DFT results

## HfAg4Te4 [I-42m]
r2SCAN and r2SCAN+rVV10 results
max. EO coefficient rij: 0.40 pm/V
largest product of the cubed refractive index and the Pockels coefficient: 8.85 pm/V
highest n³r normalized by the relative permittivity in the field direction: 0.99 pm/V

## Cu2SiS3 [Cmc21]
DFT-r2SCAN results
max. EO coefficient rij: 1.25 pm/V
largest product of the cubed refractive index and the Pockels coefficient: 28.5 pm/V
highest n³r normalized by the relative permittivity in the field direction: 3.13 pm/V

## Ge2P2S6 [Pc]
r2SCAN and r2SCAN+rVV10 results
max. EO coefficient rij: 10.9 pm/V
largest product of the cubed refractive index and the Pockels coefficient: 164 pm/V
highest n³r normalized by the relative permittivity in the field direction: 11.3 pm/V

## Ca(AsF6)2 (calcium hexafluoroarsenate) [I-42d]
DFT-r2SCAN results
max. EO coefficient rij: 0.41 pm/V
largest product of the cubed refractive index and the Pockels coefficient: 1.02 pm/V
highest n³r normalized by the relative permittivity in the field direction: 0.27 pm/V

## ScInP2O8 [I-4m2]
DFT-r2SCAN results
max. EO coefficient rij: 1.99 pm/V
largest product of the cubed refractive index and the Pockels coefficient: 12.7 pm/V
highest n³r normalized by the relative permittivity in the field direction: 1.33 pm/V

## SrGeO3 [P212121]
DFT-r2SCAN results
max. EO coefficient rij: 0.65 pm/V
largest product of the cubed refractive index and the Pockels coefficient: 3.45 pm/V
highest n³r normalized by the relative permittivity in the field direction: 0.35 pm/V

## Sr2P6O17 [P2_1]
DFT-r2SCAN results
max. EO coefficient rij: 1.59 pm/V
largest product of the cubed refractive index and the Pockels coefficient: 6.30 pm/V
highest n³r normalized by the relative permittivity in the field direction: 0.89 pm/V

## Hg2AgBS4 [Pmn2_1]
DFT-r2SCAN results
max. EO coefficient rij: 10.3 pm/V
largest product of the cubed refractive index and the Pockels coefficient: 244 pm/V
highest n³r normalized by the relative permittivity in the field direction: 12.8 pm/V

## BaTe3 (barium tritelluride) [P-42_1m]
r2SCAN and r2SCAN+rVV10 results
max. EO coefficient rij: 6.02 pm/V
largest product of the cubed refractive index and the Pockels coefficient: 207 pm/V
highest n³r normalized by the relative permittivity in the field direction: 8.49 pm/V

## Al10Si2O19 [Pm]
DFT-r2SCAN results
max. EO coefficient rij: 0.86 pm/V
largest product of the cubed refractive index and the Pockels coefficient: 3.58 pm/V
highest n³r normalized by the relative permittivity in the field direction: 0.60 pm/V

## Nowotny–Juza MgLiAs
DFT-r2SCAN results
max. EO coefficient rij: 2.08 pm/V
largest product of the cubed refractive index and the Pockels coefficient: 36.9 pm/V
highest n³r normalized by the relative permittivity in the field direction: 3.27 pm/V
real part of the refractive index: 2.61

## ordered Mg0.75Zn0.25Se [P-43m]
r2SCAN and r2SCAN+rVV10 results
max. EO coefficient rij: 0.72 pm/V
largest product of the cubed refractive index and the Pockels coefficient: 7.39 pm/V
highest n³r normalized by the relative permittivity in the field direction: 1.01 pm/V
real part of the refractive index: 2.169

## TiP2S6 [R3]
r2SCAN and r2SCAN+rVV10 results
max. EO coefficient rij: 5.59 pm/V
largest product of the cubed refractive index and the Pockels coefficient: 140 pm/V
highest n³r normalized by the relative permittivity in the field direction: 9.63 pm/V

## SnRh2MgO6 [R3]
DFT-r2SCAN results
max. EO coefficient rij: 2.81 pm/V
largest product of the cubed refractive index and the Pockels coefficient: 64.5 pm/V
highest n³r normalized by the relative permittivity in the field direction: 5.04 pm/V

## AgCdAlTe3 [Cm]
r2SCAN and r2SCAN+rVV10 results
max. EO coefficient rij: 7.18 pm/V
largest product of the cubed refractive index and the Pockels coefficient: 155 pm/V
highest n³r normalized by the relative permittivity in the field direction: 15.4 pm/V

## TiZnCu2S4 [I-42m]
DFT-r2SCAN results
max. EO coefficient rij: 4.22 pm/V
largest product of the cubed refractive index and the Pockels coefficient: 133 pm/V
highest n³r normalized by the relative permittivity in the field direction: 10.1 pm/V

## Sr5B3O9Cl [C222_1]
DFT-r2SCAN results
max. EO coefficient rij: 0.26 pm/V
largest product of the cubed refractive index and the Pockels coefficient: 1.30 pm/V
highest n³r normalized by the relative permittivity in the field direction: 0.15 pm/V

## CdS [P63mc]
r2SCAN and r2SCAN+rVV10 results
max. EO coefficient rij: 3.28 pm/V
largest product of the cubed refractive index and the Pockels coefficient: 41.8 pm/V
highest n³r normalized by the relative permittivity in the field direction: 4.66 pm/V

## melilite-type Be2Y2SiO7
DFT-r2SCAN results
max. EO coefficient rij: 0.44 pm/V
largest product of the cubed refractive index and the Pockels coefficient: 2.71 pm/V
highest n³r normalized by the relative permittivity in the field direction: 0.24 pm/V

## RhSbSe [P2_13]
DFT-r2SCAN results
max. EO coefficient rij: 0.44 pm/V
largest product of the cubed refractive index and the Pockels coefficient: 38.2 pm/V
highest n³r normalized by the relative permittivity in the field direction: 1.53 pm/V
real part of the refractive index: 4.435

## BaSrMgAs2 [Cmc21]
r2SCAN and r2SCAN+rVV10 results
max. EO coefficient rij: 3.27 pm/V
largest product of the cubed refractive index and the Pockels coefficient: 71.0 pm/V
highest n³r normalized by the relative permittivity in the field direction: 4.82 pm/V

## MgCaSi2P4 [I-4]
DFT-r2SCAN results
max. EO coefficient rij: 1.60 pm/V
largest product of the cubed refractive index and the Pockels coefficient: 40.7 pm/V
highest n³r normalized by the relative permittivity in the field direction: 2.43 pm/V

## AlAsO4 (aluminum arsenate) [I-4]
DFT-r2SCAN results
max. EO coefficient rij: 1.60 pm/V
largest product of the cubed refractive index and the Pockels coefficient: 5.56 pm/V
highest n³r normalized by the relative permittivity in the field direction: 1.37 pm/V

## ZnCu2SiSe2S2 [Fmm2]
DFT-r2SCAN results
max. EO coefficient rij: 1.70 pm/V
largest product of the cubed refractive index and the Pockels coefficient: 35.9 pm/V
highest n³r normalized by the relative permittivity in the field direction: 3.65 pm/V